Within r²SCAN+rVV10, wz-GaN with a cation-site Sc concentration of 58.3% (zero external stress, single Sc₂₈Ga₂₀N₄₈ SQS cell, concerted ferroelectric switching via layered hexagonal geometry) (remark: not checked against measurements) is found to have a ΔEsw (switching barrier) of 31.7 meV per formula unit and an energy of the switched state relative to the initial state, with the dopant sites unchanged of 2.5 meV per formula unit. Within DFT-r2SCAN, wz-Al₀.₆₇Sc₀.₃₃N with a cation-site Gd concentration of 12.5% (zero external stress, single Al₂₆Sc₁₆Gd₆N₄₈ SQS cell, concerted ferroelectric switching via layered hexagonal geometry) (remark: not checked against measurements) is found to have a ΔEsw (switching barrier) of 121.8 meV per formula unit and an energy of the switched state relative to the initial state, with the dopant sites unchanged of 10.9 meV per formula unit. ZrO₂:(Y,Nb) in the polar Pca2₁ phase, on 12.5% and 12.5% of cation sites respectively (zero external stress, single Zr₂₄Y₄Nb₄O₆₄ SQS cell, lowest-lying free (unconstrained) switching path found, 32-f.u. cell) was studied in DFT (LDA) (remark: not checked against measurements), where its ΔEsw (switching barrier) equals 16.3 meV per formula unit. wz-Al₀.₆₇Sc₀.₃₃N with a cation-site La concentration of 16.7% (zero external stress, single Al₂₄Sc₁₆La₈N₄₈ SQS cell, lowest-lying free (unconstrained) switching path found, 48-f.u. cell) was studied in HSE06 on r²SCAN+rVV10 geometries (remark: not checked against measurements), where its ΔEsw (switching barrier) equals 31.1 meV per formula unit. Within r²SCAN+rVV10, polar o-ZrO₂ co-doped with cation-site Gd (6.25%) and anion-site F (3.12%) (all stresses relaxed to zero, one SQS model Zr₃₀Gd₂O₆₂F₂, homogeneous (not domain-wall) switching with polar and spacer layers swapped) (remark: not checked against measurements) is found to have a ΔEsw (switching barrier) of 49.0 meV per formula unit, an energy of the switched state relative to the initial state, with the dopant sites unchanged of 30.2 meV per formula unit and a Ps along c (ΔP/2) of 49.7 μC/cm². polar orthorhombic (Pca21) Hf0.5Zr0.5O2 with Ca on 6.25% of the cation sites and compensating vacancies on 3.12% of the O sites (stress-free, one quasi-random Hf15Zr15Ca2O62 cell, lowest unconstrained path found for polarization reversal in 32 formula units) was studied in HSE06 on r²SCAN+rVV10 geometries (remark: not checked against measurements), where its ΔEsw (switching barrier) equals 37.7 meV per formula unit. HfO₂ (polar orthorhombic Pca2₁) doped with Ba on 3.12% of the cation sublattice and charge-balanced by vacancies on 1.56% of O sites ((111) thin film, in-plane biaxial strain 0%, one Hf₃₁BaO₆₃ quasirandom supercell, homogeneous ferroelectric switching with the path passing through the tetragonal polymorph) was studied in HSE06 on r²SCAN+rVV10 geometries (remark: not checked against measurements; the tetragonal structure is distorted), where its ΔEsw (switching barrier) equals 69.0 meV per formula unit. Pca2₁ HfO₂ with 25% Zr on the cation sites (zero external stress, single Hf₂₄Zr₈O₆₄ SQS cell, lowest-lying free (unconstrained) switching path found, 32-f.u. cell) was studied in r²SCAN+rVV10 (remark: not checked against measurements), where its ΔEsw (switching barrier) equals 59.3 meV per formula unit. Hf₀.₅Zr₀.₅O₂ (polar orthorhombic Pca2₁) doped with Ca on 3.12% of the cation sublattice and charge-balanced by vacancies on 1.56% of O sites (0 GPa, one Zr₁₆Hf₁₅CaO₆₃ quasirandom supercell, spatially uniform +P to −P switching, cross-plane oxygen motion through Pbcm) was studied in r²SCAN+rVV10 (remark: not checked against measurements), where its ΔEsw (switching barrier) equals 149.7 meV per formula unit, its energy of the switched state relative to the initial state, with the dopant sites unchanged equals 0.8 meV per formula unit and its Ps along c (ΔP/2) equals 66.1 μC/cm². polar orthorhombic (Pca21) HfO2 with Cd on 3.12% of the cation sites and compensating vacancies on 1.56% of the O sites (stress-free, one quasi-random Hf31CdO63 cell, lowest unconstrained path found for polarization reversal in 32 formula units) was studied in DFT-PBEsol (remark: not checked against measurements), where its ΔEsw (switching barrier) equals 53.4 meV per formula unit. wurtzite AlN co-doped with Zn (8.33% of cation sites) and V (4.17% of cation sites) (zero external stress, single Al₄₂Zn₄V₂N₄₈ SQS cell, concerted ferroelectric switching via layered hexagonal geometry) was studied in DFT-r2SCAN (remark: not checked against measurements), where its ΔEsw (switching barrier) equals 224.9 meV per formula unit, its energy of the switched state relative to the initial state, with the dopant sites unchanged equals 4.1 meV per formula unit and its Ps along c (ΔP/2) equals 133.5 μC/cm². Within DFT-PBEsol, wz-AlN with a cation-site Lu concentration of 8.33% (zero external stress, single Al₄₄Lu₄N₄₈ SQS cell, lowest-lying free (unconstrained) switching path found, 48-f.u. cell) (remark: not checked against measurements) is found to have a ΔEsw (switching barrier) of 75.3 meV per formula unit. polar orthorhombic (Pca21) HfO2 (stress-free, uniform polarization reversal with oxygen crossing the cation planes, through Pbcm) was studied in HSE06 on r²SCAN+rVV10 geometries (remark: not checked against measurements), where its ΔEsw (switching barrier) equals 200.1 meV per formula unit. HfO₂ (polar orthorhombic Pca2₁) doped with Mg on 3.12% of the cation sublattice and charge-balanced by vacancies on 1.56% of O sites (-1% biaxially strained (001) film, disorder represented by a single Hf₃₁MgO₆₃ SQS, concerted polarization flip via Pbcm as the oxygens pass between cations from one side of their plane to the other) was studied in HSE06 on r²SCAN+rVV10 geometries (remark: not checked against measurements), where its ΔEsw (switching barrier) equals 183.2 meV per formula unit. Within DFT (LDA), ZrO₂ (polar orthorhombic Pca2₁) doped with Co on 3.12% of the cation sublattice and charge-balanced by vacancies on 1.56% of O sites (0 GPa, one Zr₃₁CoO₆₃ quasirandom supercell, spatially uniform +P to −P switching, cross-plane oxygen motion through Pbcm) (remark: not checked against measurements) is found to have a ΔEsw (switching barrier) of 122.5 meV per formula unit, an energy of the switched state relative to the initial state, with the dopant sites unchanged of 0.0 meV per formula unit and a Ps along c (ΔP/2) of 65.7 μC/cm². Within DFT-r2SCAN, Hf₀.₅Zr₀.₅O₂ (polar orthorhombic Pca2₁) doped with Sr on 6.25% of the cation sublattice and charge-balanced by vacancies on 3.12% of O sites (all stresses relaxed to zero, one SQS model Hf₁₅Zr₁₅Sr₂O₆₂, homogeneous (not domain-wall) switching with polar and spacer layers swapped) (remark: not checked against measurements) is found to have a ΔEsw (switching barrier) of 54.1 meV per formula unit, an energy of the switched state relative to the initial state, with the dopant sites unchanged of 50.1 meV per formula unit and a Ps along c (ΔP/2) of 40.7 μC/cm². Pca2₁ ZrO₂ with 6.25% Ce on the cation sites (-3% biaxially strained (111) film, disorder represented by a single Zr₃₀Ce₂O₆₄ SQS, concerted polarization flip via Pbcm as the oxygens pass between cations from one side of their plane to the other) was studied in DFT (LDA) (remark: not checked against measurements), where its ΔEsw (switching barrier) equals 102.7 meV per formula unit, its energy of the switched state relative to the initial state, with the dopant sites unchanged equals 8.4 meV per formula unit and its Ps along c (ΔP/2) equals 66.1 μC/cm². Within HSE06 on r²SCAN+rVV10 geometries, ZrO₂:(Sc,Ta) in the polar Pca2₁ phase, on 3.12% and 3.12% of cation sites respectively (all stresses relaxed to zero, one SQS model Zr₃₀ScTaO₆₄, homogeneous (not domain-wall) switching with polar and spacer layers swapped) (remark: not checked against measurements; may be too low, as this method's own top may lie elsewhere; another path to the same state is lower) is found to have a ΔEsw (switching barrier) of 44.9 meV per formula unit. Within DFT-r2SCAN, wurtzite AlN with Yb on 25% of the cation sites (stress-free, one quasi-random Al36Yb12N48 cell, uniform polarization reversal through the layered hexagonal structure) (remark: not checked against measurements) is found to have a ΔEsw (switching barrier) of 213.3 meV per formula unit, an energy of the switched state relative to the initial state, with the dopant sites unchanged of 8.6 meV per formula unit and a Ps along c (ΔP/2) of 114.0 μC/cm². Within DFT (LDA), polar orthorhombic (space group No. 29) HfO₂ co-substituted with Al (6.25% of cation sites) and Ti (3.12% of cation sites) plus compensating O-site vacancies (1.56% of O sites) (zero pressure, single Hf₂₉Al₂TiO₆₃ SQS realization, uniform (no nucleation or domain walls) switching through the tetragonal phase) (remark: not checked against measurements; the tetragonal structure is distorted) is found to have a ΔEsw (switching barrier) of 66.8 meV per formula unit, an energy of the switched state relative to the initial state, with the dopant sites unchanged of 40.2 meV per formula unit and a Ps along c (ΔP/2) of 49.0 μC/cm². Pca2₁ Hf₀.₅Zr₀.₅O₂ with 6.25% Ce on the cation sites (+1% biaxially strained (111) film, disorder represented by a single Hf₁₅Zr₁₅Ce₂O₆₄ SQS, concerted polarization flip via Pbcm as the oxygens pass between cations from one side of their plane to the other) was studied in DFT-r2SCAN (remark: not checked against measurements), where its ΔEsw (switching barrier) equals 166.5 meV per formula unit, its energy of the switched state relative to the initial state, with the dopant sites unchanged equals -3.1 meV per formula unit and its Ps along c (ΔP/2) equals 71.6 μC/cm². HfO₂:(Gd,Nb) in the polar Pca2₁ phase, on 3.12% and 3.12% of cation sites respectively (all stresses relaxed to zero, one SQS model Hf₃₀GdNbO₆₄, homogeneous (not domain-wall) switching with polar and spacer layers swapped) was studied in r²SCAN+rVV10 (remark: not checked against measurements; another path to the same state is lower), where its ΔEsw (switching barrier) equals 85.5 meV per formula unit. wurtzite GaN with Ge on 12.5% of the cation sites and compensating vacancies on 4.17% of the cation sites (stress-free, one quasi-random Ga40Ge6N48 cell, lowest unconstrained path found for polarization reversal in 48 formula units) was studied in r²SCAN+rVV10 (remark: not checked against measurements), where its ΔEsw (switching barrier) equals 107.9 meV per formula unit. Hf₀.₅Zr₀.₅O₂ (polar orthorhombic Pca2₁) doped with Ni on 9.38% of the cation sublattice and charge-balanced by vacancies on 4.69% of O sites (0 GPa, one Zr₁₅Hf₁₄Ni₃O₆₁ quasirandom supercell, spatially uniform +P to −P switching, cross-plane oxygen motion through Pbcm) was studied in r²SCAN+rVV10 (remark: not checked against measurements), where its ΔEsw (switching barrier) equals 150.9 meV per formula unit, its energy of the switched state relative to the initial state, with the dopant sites unchanged equals 40.6 meV per formula unit and its Ps along c (ΔP/2) equals 71.3 μC/cm². ZrO₂:(Y,Ta) in the polar Pca2₁ phase, on 3.12% and 3.12% of cation sites respectively (0 GPa, one Zr₃₀YTaO₆₄ quasirandom supercell, spatially uniform +P to −P switching, cross-plane oxygen motion through Pbcm) was studied in DFT-r2SCAN (remark: not checked against measurements), where its ΔEsw (switching barrier) equals 143.0 meV per formula unit, its energy of the switched state relative to the initial state, with the dopant sites unchanged equals 0.1 meV per formula unit and its Ps along c (ΔP/2) equals 68.2 μC/cm². wurtzite AlN co-doped with Zn (12.5% of cation sites) and Si (12.5% of cation sites) (zero external stress, single Al₃₆Zn₆Si₆N₄₈ SQS cell, lowest-lying free (unconstrained) switching path found, 48-f.u. cell) was studied in r²SCAN+rVV10 (remark: not checked against measurements), where its ΔEsw (switching barrier) equals 84.3 meV per formula unit. Within DFT-PBEsol, polar orthorhombic (Pca21) HfO2 with Nb on 6.25% of the cation sites and N on 3.12% of the anion sites (stress-free, one quasi-random Hf30Nb2O62N2 cell, uniform polarization reversal with oxygen crossing the cation planes, through Pbcm) (remark: not checked against measurements) is found to have a ΔEsw (switching barrier) of 163.4 meV per formula unit, an energy of the switched state relative to the initial state, with the dopant sites unchanged of 5.5 meV per formula unit and a Ps along c (ΔP/2) of 67.3 μC/cm². wz-GaN with a cation-site Sc concentration of 8.33% (zero external stress, single Ga₄₄Sc₄N₄₈ SQS cell, lowest-lying free (unconstrained) switching path found, 48-f.u. cell) was studied in r²SCAN+rVV10 (remark: not checked against measurements), where its ΔEsw (switching barrier) equals 109.0 meV per formula unit. ZrO₂ (polar orthorhombic Pca2₁) doped with Al on 6.25% of the cation sublattice and charge-balanced by vacancies on 1.56% of O sites (0 GPa, one Zr₃₀Al₂O₆₃ quasirandom supercell, spatially uniform +P to −P switching, cross-plane oxygen motion through Pbcm) was studied in DFT-r2SCAN (remark: not checked against measurements), where its ΔEsw (switching barrier) equals 139.7 meV per formula unit, its energy of the switched state relative to the initial state, with the dopant sites unchanged equals 15.0 meV per formula unit and its Ps along c (ΔP/2) equals 75.2 μC/cm². Within r²SCAN+rVV10, wurtzite AlN with Lu on 16.7% of the cation sites ((0001) film at -1% biaxial strain, one quasi-random Al40Lu8N48 cell, uniform polarization reversal through the layered hexagonal structure) (remark: not checked against measurements) is found to have a ΔEsw (switching barrier) of 456.0 meV per formula unit, an energy of the switched state relative to the initial state, with the dopant sites unchanged of 3.6 meV per formula unit and a Ps along c (ΔP/2) of 127.3 μC/cm². Within DFT (LDA), polar orthorhombic (Pca21) ZrO2 with Sr on 3.12% of the cation sites and compensating vacancies on 1.56% of the O sites ((001) film at 0% biaxial strain, one quasi-random Zr31SrO63 cell, uniform polarization reversal through the tetragonal structure) (remark: not checked against measurements) is found to have a ΔEsw (switching barrier) of 35.1 meV per formula unit, an energy of the switched state relative to the initial state, with the dopant sites unchanged of 23.5 meV per formula unit and a Ps along c (ΔP/2) of 50.5 μC/cm². polar orthorhombic (Pca21) HfO2 with Sc on 6.25% of the cation sites and Nb on 6.25% of the cation sites (stress-free, one quasi-random Hf28Sc2Nb2O64 cell, uniform polarization reversal through the tetragonal structure) was studied in DFT-r2SCAN (remark: not checked against measurements), where its ΔEsw (switching barrier) equals 75.8 meV per formula unit, its energy of the switched state relative to the initial state, with the dopant sites unchanged equals -0.5 meV per formula unit and its Ps along c (ΔP/2) equals 52.6 μC/cm².